According to PBEsol ΔSCF on r2SCAN+rVV10 geometries, a surface O atom (bonded to Si, and to Ge of the adsorbate; 0.1 Å above the adsorbate-free surface's top heavy atom) beside the adsorbed product of the step O-Ge(OEt)3* + Sb(SiMe3)3 → O-Ge(OEt)2(Sb(SiMe3)2)* + SiMe3(OEt) (earlier: Ge(OEt)4 binds at O-H and loses OEt as EtOH) on (101)-oriented α-cristobalite SiO2 with a single-silanol surface concentration of 4.9 × 10¹⁴ cm⁻² (coverage 0.61 per nm²) (remark: its lab check passed, but had no case like this; the product may have lower forms; less sure, as electrons probably drifted into a level that the hole pulls down) has a core-level O 1s binding energy (from the vacuum level of the adsorbate-free surface, calibrated to one measured line) of 537.26 eV and a core-level O 1s binding-energy shift (relative to the substrate's own line) of -0.68 eV.
According to r²SCAN, boron at a substitutional site complexed with the carbon self-interstitial in C (carbon) (Fd-3m, No. 227) (in its lowest form at each charge) has a lowest principal value of the elastic dipole (positive if it expands the crystal) (charge +1, Fermi level at the valence band top) of 16.9 eV, a middle principal value of the elastic dipole (positive if it expands the crystal) (charge +1, Fermi level at the valence band top) of 26.9 eV and a highest principal value of the elastic dipole (positive if it expands the crystal) (charge +1, Fermi level at the valence band top) of 50.9 eV.
At the HISS level, Ge on Y's site in cubic Y2O3 (Ia-3) (on the Y site with 6 O neighbours at a mean 2.28 Å, net spin 0 μB at charge -1 and 1 μB at charge -2, in a metastable form at charge -1) (remark: such values missed their lab check) shows a vertical photoionization energy (electron release from charge -2) of 2.45 eV.
At the LC-ωPBE-D3(BJ)/SMD//B3LYP-D4 level, the aqueous cleavage of the B-O bond of BF2-OSi(OH)3 (a cluster model of borosilicate glass) by OH⁻ with N(CH3)4⁺ (3 further explicit waters, etchant at 1 mol/L, its parts already together, an alternative to the lowest path found, associative path) (remark: this method missed its lab check; rough, as a constrained structure stands in for a saddle) shows a Gibbs energy barrier at 25 °C (largest rise from the reactants or any minimum reached first) of 110.0 kJ/mol.
According to r2SCAN on HSE06 geometries, germanium on the lanthanum site complexed with germanium on the lanthanum site in hexagonal lanthana (charge -1, spin 1/2, about C1 symmetry, nucleus: O with 1 Ge at 1.78 Å and 2 La at 2.42 to 2.59 Å, 1.78 Å from the atom with the most spin) (remark: this charge is never the stable one; in a test radical the isotropic part was over 25% off the all-electron value) has an isotropic ¹⁷O hyperfine coupling a of -47.5 MHz and an axial ¹⁷O hyperfine coupling b (A∥ = a + 2b) of -18.7 MHz.
At the HSE06 level, erbium on the aluminum site in indium aluminum arsenide (In3AlAs4) (P-43m, No. 215) (an ordered alloy) shows a distance from the Er atom to its nearest neighbour, As (charge 0) of 2.75 Å and a displacement of the Er atom from the lattice site (charge 0) of 0.02 Å.
According to r2SCAN with HSE06 band edges, a titanium interstitial defect in indium aluminum phosphide (InAl3P4) (P-43m, No. 215) (an ordered alloy) (remark: a lower state may be missing; less sure for a partly filled d or f shell; the host's gap may be too narrow) has a transition level above valence band (+2/+1) of 0.88 eV and a transition level below conduction band (+2/+1) of 1.52 eV.
At the HSE06 on r2SCAN geometries level, an O atom (bonded to 1 In and 2 Ga; 3.85 Å from the defect) at interstitial H (charge -1; as a hydroxyl; nearest metals Ga at 2.3 Å, In at 2.5 Å, In at 2.5 Å, In at 2.8 Å and Ga at 3.1 Å) in a-In-Ga-O (cation ratio In:Ga = 1:2) (remark: such values missed their lab check; a learned potential made the glass; metals trap two of the electrons, and in HSE06 such forms are almost never as stable as charge +1; includes a lasting rearrangement of the glass) shows a quadrupole coupling C_Q of ¹⁷O of -5.52 MHz.
At the BEEF-vdW on rev-vdW-DF2 geometries level, an ordered monolayer of the aminosilane C10H16F9NSi (O-H* + R-SiMe2(NMe2) → O-SiMe2R* + HNMe2, R = 1H,1H,2H,2H-perfluorohexyl) on β-Si3N4(0001) with 6.0 OH and 6.0 NH per nm² (2 molecules per nm², 1 per cell) (remark: this kind of calculation missed its lab check; such changes were mostly too negative) shows a change in work function on coating (the step in the vacuum level, with no band bending) of -0.37 eV.
According to TASK on r2SCAN+rVV10 geometries, a wurtzite Al0.67Sc0.33N(0001) film sandwiched between two Mo(110) electrodes under short-circuit boundary conditions (8 cation planes thick, ordered alloy with zigzag chains of the rarer cation, bcc Mo strained to fit the film, abrupt single-domain model, with 1/3 H added for each outermost cation at its top interface) (remark: not checked against measurements) has a difference between the polarities in the two interfaces' mean electron barrier (polarized up minus down) of -0.03 eV.
At the LAK on r2SCAN geometries level, an O atom (bonded to 1 Ga and 2 Zn; to 1 In, 1 Ga and 2 Zn without the defect; 3.36 Å from the defect) at an O vacancy with one H 2.1 Å away (charge -1; as H on metal; the missing O was bonded to 3 In and 1 Zn; the metals nearest to the vacant site are Zn at 1.7 Å, In at 1.7 Å, In at 2.1 Å, In at 2.6 Å and Zn at 3.6 Å) in a-InGaZnO (In:Ga:Zn = 2:1:2) (remark: such values missed their lab check; a learned potential made the glass; it may ionize in a larger cell; metals trap two of the electrons, and in HSE06 such forms are almost never as stable as charge +1; the sign means little, as η is near 1) shows a quadrupole coupling C_Q of ¹⁷O of 2.57 MHz.
At the ωB97X-D3(BJ) level, the reactant complex of the gas-phase protolysis MoH(CH3O)Cp2 + CH3OH → Mo(CH3O)2Cp2 + H2 (singlet) shows a H-H distance (bond that the reaction forms) of 2.55 Å and a H-H Mayer bond order (bond that the reaction forms) of 0.00.